DFT results

Compound & Case & Method & Result \\
\hline
GaP model cluster Ga(OH)2(H2O)-PH2 at the third transition state of its gallium–phosphorus bond cleavage by HF in aqueous medium & 1 further explicit water, etchant at 1 mol/L, a path on which the metal first binds the new group; at this point: Ga-P breaks & ωB97M-V/SMD//B3LYP-D4 & Ga-P Wiberg bond order (bond to the leaving group) 0.05; intrinsic atomic orbital charge on the central Ga 1.42 e; intrinsic atomic orbital charge on the leaving P 0.05 e \\
first intermediate in the aqueous oxidation of the Ga-P bond of Ga(OH)2(H2O)-PH2 (a cluster model of GaP) by Cl2 & 3 further explicit waters, etchant at 1 mol/L, multistep oxidation; at this point: with the bond whole and no new group other than water on the metal after the oxidant has split & ωB97M-V/SMD//B3LYP-D4 & Ga-P Wiberg bond order (bond to the leaving group) 0.59; intrinsic atomic orbital charge on the central Ga 1.23 e; intrinsic atomic orbital charge on the leaving P 0.53 e \\
the second transition state in the aqueous cleavage of the Ga-P bond of GaCl2(H2O)-PH2 (a cluster model of GaP) by HCl & 3 further explicit waters, etchant at 1 mol/L, its parts already together, a path on which the metal first binds the new group; at this point: Ga-Cl forms & ωB97M-V/SMD//B3LYP-D4 & Ga-P Wiberg bond order (bond to the leaving group) 0.69; intrinsic atomic orbital charge on the central Ga 0.80 e; intrinsic atomic orbital charge on the leaving P 0.34 e; Ga-Cl Wiberg bond order (forming bond) 0.31 \\
the first intermediate in the aqueous oxidation of the Ga-P bond of Ga(OH)2(H2O)-PH2 (a cluster model of GaP) by H2O2 with H3O⁺ & 3 further explicit waters, etchant at 1 mol/L, its parts already together, multistep oxidation; at this point: with the bond whole and no new group other than water on the metal after the oxidant has split & ωB97M-V/SMD//B3LYP-D4 & Ga-P Wiberg bond order (bond to the leaving group) 0.71; intrinsic atomic orbital charge on the central Ga 1.20 e; intrinsic atomic orbital charge on the leaving P 0.87 e \\
Ga(OH)2(H2O)-PH2(aq) & prior to attack on the bond marked by the dash & ωB97M-V/SMD//B3LYP-D4 & Ga-P Wiberg bond order (bond to the leaving group) 0.93; intrinsic atomic orbital charge on the central Ga 1.12 e; intrinsic atomic orbital charge on the leaving P -0.23 e; HOMO energy -9.185 eV; LUMO energy (may be a diffuse state) 0.520 eV \\